Simulation summary

- CoCl2 (10-14), reaction Co* + 2 Cl* + 2 H2O(g) → Co vacancy + Co(OH)2(g) + 2 HCl(g) at a top Co atom (originally bonded to 5 Cl), 1.49 nm^2 surface supercell: ωB97M-V//r2SCAN+rVV10 (remark: r2SCAN+rVV10 missed its lab check on which materials etch) overall reaction energy per removed atom 4.84 eV
- wurtzite AlN (space group P63mc), Mg on Al's site next to interstitial H, net spin 1 μB at charge -1 and 0 μB at charge -2: HSE (remark: one charge is never the lowest (negative U); the pair isn't bound at some charges; such barriers missed their lab check, and real ones can be far lower) height of the crossing point above the initial-state minimum in the configuration coordinate diagram, electron capture at q = -1 0.22 eV, non-radiative electron-capture barrier by Marcus theory, starting from charge state -1 0.33 eV, classical hole capture barrier at charge -2 from the configuration coordinate diagram 1.10 eV, Marcus activation energy for hole capture by the defect in charge state -2 0.42 eV